the reaction SiCl4* → SiCl3* + Cl* on Mo(321) by RPBE//rev-vdW-DF2 (remark: further bonds break past the saddle; the reactant is unbound in this method, so this means little) → reaction barrier measured from the adsorbed reactant 0.13 eV
decomposition of surface-bound PF2O to surface-bound PF2 and oxygen adatom on Ru(0001) by rev-vdW-DF2 (remark: this method missed its lab check) → reaction barrier measured from the adsorbed reactant 1.11 eV